DFT results

At the r²SCAN level, Nb4TaCN4 (Amm2, no. 38) (at 4 GPa) shows a longest distance from N to its first shell of neighbours of 2.264 Å and a change in volume of -1.198 %.
At the PBE level, Zn3SSeTe (Cm, no. 8) (uniaxially strained by -2.4% along [010]) shows an energy relative to the unstrained cell of 3.622 meV/atom and a uniaxial stress, positive in tension of -1.879 GPa.